Computed values

RPBE gives the (010) surface of Ti4Mo2Si5 (Ibam) (slab: large) an energy of hydrogen adsorption with the revised Perdew–Burke–Ernzerhof (RPBE) functional of -0.66 eV.

RPBE gives B2 CdSr(110) surface (remark: relaxed again to a volume 9% larger than its try's) an energy of hydrogen adsorption with the revised Perdew–Burke–Ernzerhof (RPBE) functional of -0.27 eV.

RPBE gives SnGa2Te(110) surface (I-42d) (remark: relaxed again to a volume 9% larger than its try's) an energy of hydrogen adsorption with the revised Perdew–Burke–Ernzerhof (RPBE) functional of 0.35 eV.

RPBE predicts that GaNb5(010) surface (Cmmm) has an energy of hydrogen adsorption with the revised Perdew–Burke–Ernzerhof (RPBE) functional of -0.73 eV, an energy of nitrogen adsorption with the revised Perdew–Burke–Ernzerhof (RPBE) functional of -2.15 eV and a RPBE adsorption energy difference E_ads(H) − E_ads(N) of 1.423 eV.

RPBE predicts that the (101) surface of UIrSi (Pnma) has an energy of hydrogen adsorption with the revised Perdew–Burke–Ernzerhof (RPBE) functional of -0.37 eV, a CO adsorption energy using the revised PBE functional of Hammer, Hansen and Nørskov of -1.351 eV and a H adsorption energy minus CO adsorption energy (RPBE) of 0.98 eV.

RPBE gives RuMgB(10-11) surface (P6222) (slab: large) an energy of hydrogen adsorption with the revised Perdew–Burke–Ernzerhof (RPBE) functional of -0.736 eV, a CO adsorption energy using the revised PBE functional of Hammer, Hansen and Nørskov of -1.80 eV and a H adsorption energy minus CO adsorption energy (RPBE) of 1.07 eV.

RPBE predicts that ZnAu5Pd2(112) surface (P4mm) has an energy of hydrogen adsorption with the revised Perdew–Burke–Ernzerhof (RPBE) functional of -0.25 eV, an energy of sulfur adsorption with the revised Perdew–Burke–Ernzerhof (RPBE) functional of -0.69 eV and a RPBE adsorption energy difference E_ads(H) − E_ads(S) of 0.44 eV.

RPBE gives Ti5Se4(110) surface (I4/m) an energy of hydrogen adsorption with the revised Perdew–Burke–Ernzerhof (RPBE) functional of 0.03 eV, an energy of sulfur adsorption with the revised Perdew–Burke–Ernzerhof (RPBE) functional of -1.24 eV and a RPBE adsorption energy difference E_ads(H) − E_ads(S) of 1.26 eV.